First-principles data

r2SCAN+rVV10 gives the reaction SiH2Cl2 → SiH2Cl* + Cl* (dissociative adsorption) on clean Al(111) (1.10 nm² cell) a R(Si-Cl) in the transition-state geometry, bond broken of 2.13 Å and a νi(TS), lower bound of 171 1/cm.